We ran r2SCAN on a regular O atom near the interface of nitrided SiO2 on the polar faces of 4H-SiC (0.6 Å into the amorphous SiO2 from interface 2, the C face, (000-1), of 4H-SiC against nitrided SiO2, total charge +1, reaction: H in a bond of the channel → H on the interface's O) (remark: one path at one site in one model; not checked against measurements) and found that its forward activation energy is 1.32 eV, its reverse barrier is 2.24 eV and its EFS − EIS is -0.92 eV. When an O dangling bond (backed by one Al) near the interface of amorphous Al2O3 on monolayer MoS2 (0.9 Å into the amorphous Al2O3 from interface 2, total charge 0, reaction: O-H → bare O + H on a nearby anion) is calculated with HISS (remark: one path at one site in one model; a route with other bond changes is lower; not checked against measurements), the forward activation energy is 3.85 eV. We ran r2SCAN on nitrogen vacancy near the interface of (0001)-oriented GaN with Al2SiO5 (4.1 Å into the GaN from interface 1, the Ga face, (0001), of GaN against Al2SiO5, total charge +1, reaction: the N vacancy + H2 → 2 H on its cations) (remark: one path at one site in one model; the H2 is bound to the site; the start is hardly a minimum; the climb out of an intermediate well exceeds this barrier; more than one step, with one saddle converged; not checked against measurements) and found that its forward activation energy is 0.03 eV. We ran r2SCAN+rVV10 on GeO2/Ge(001) interface with a nearby oxygen vacancy (2.1 Å into the amorphous GeO2 from interface 1, total charge 0, reaction: Ge-Ge + HF → Ge-F + H-Ge) (remark: one path at one site in one model; the reactants have a lower arrangement; not checked against measurements) and found that its forward activation energy is 2.00 eV and its EFS − EIS is 0.41 eV. We ran RPBE on a near-interface Si dangling bond with two O and one Si back-bonds at SiO2 on Si(110) (1.4 Å into the amorphous SiO2 from interface 1, total charge 0, reaction: Si• + HF → Si-F + H) (remark: one path at one site in one model; the released atom ends up bonded, not free; the climb out of an intermediate well exceeds this barrier; more than one step, with one saddle converged; not checked against measurements) and found that its forward activation energy is 0.07 eV. We ran r2SCAN+rVV10 on an In dangling bond (back-bonded to two As and one O) near the Al2O3/In-terminated InAs(001) interface (0.7 Å into the InAs from interface 2, the lower cation-terminated (001) face of InAs against Al2O3, total charge 0, reaction: In• + NH3 → In-NH2 + H) (remark: one path at one site in one model; the released atom ends up bonded, not free; more than one step, with one saddle converged; a carrier stays in the bands, so the reacting atoms have another charge; not checked against measurements) and found that its forward activation energy is 2.17 eV and its reverse barrier is 1.02 eV. We ran r2SCAN on an O-vacancy center near the dielectric/semiconductor interface of HfO2/SiO2/s-Si0.5Ge0.5(001) (strained to Si) (0.7 Å into the amorphous SiO2 from interface 1, the upper (001) face of Si0.5Ge0.5 against SiO2, total charge 0, reaction: Si-Si + H2O → Si-OH + H-Si) (remark: one path at one site in one model; not checked against measurements) and found that its forward activation energy is 0.81 eV, its reverse barrier is 2.13 eV and its EFS − EIS is -1.32 eV. When a regular Si-Ge bond near the interface of SiO2 on Ge(001) (0.2 Å into the amorphous SiO2 from interface 2, total charge 0, reaction: Si-Ge + HF → Si-F + H-Ge) is calculated with r2SCAN+rVV10 (remark: one path at one site in one model; an end point may not be fully relaxed; the path dips below its start; not checked against measurements), the forward activation energy is 1.31 eV and the EFS − EIS is -0.45 eV. We ran RPBE on a near-interface Si dangling bond with three Si back-bonds at HfO2/Si(001) (0.7 Å into the Si from interface 2, the lower (001) face of Si against HfO2, total charge 0, reaction: Si-H + H2O → Si-OH + H2) (remark: one path at one site in one model; an end point may not be fully relaxed; more than one step, with one saddle converged; not checked against measurements) and found that its forward activation energy is 0.57 eV. We ran HSE06 on a vacant O site near the interface of orthorhombic-phase HfO2(100) on amorphous SiO2 (3.0 Å into the orthorhombic HfO2 from interface 1, total charge 0, reaction: among the atoms of the O vacancy + H2, a step that breaks Hf-H and forms Hf-H and Hf-H) (remark: one path at one site in one model; a more direct path may be much lower; the start was held apart, and is no minimum; a doubtful saddle; no saddle lies above both ends; not checked against measurements) and found that its forward activation energy is 0.00 eV. When an As dangling bond (backed by two Ga and one In) near the interface of Al2O3 on In0.5Ga0.5As(110) (1.0 Å into the In0.5Ga0.5As from interface 1, the upper (110) face of In0.5Ga0.5As against Al2O3, total charge 0, reaction: As• + H2O → As-OH + H) is calculated with r2SCAN+rVV10 (remark: one path at one site in one model; the released atom ends up bonded, not free; an end point may not be fully relaxed; more than one step, with one saddle converged; the path dips below its start; not checked against measurements), the forward activation energy is 1.34 eV. When an N dangling bond (backed by three Ga) near the interface of HfO2 on GaN(0001) (1.2 Å into the GaN from interface 2, the N face, (000-1), of GaN against HfO2, total charge 0, reaction: N-H → bare N + H on a nearby anion) is calculated with RPBE (remark: one path at one site in one model; not checked against measurements), the forward activation energy is 1.66 eV, the reverse barrier is 0.27 eV and the EFS − EIS is 1.40 eV.